Calculated properties

| compound | symmetry | method | film's extinction coefficient k at 365 nm | film's refractive index n at 365 nm |
|---|---|---|---|---|
| Re8CuAl5 | P4mm | r²SCAN, with independent particles | 3.14 | 4.12 |